Computed values

1. Al8Mo3 (C2/m), vacancies created by randomly removing Mo atoms, 6.1 per 100 lattice sites, or 22% of the Mo sites: r²SCAN on PBEsol geometries electronic density of states at the Fermi energy, N(E_F) 0.23 states/(eV atom)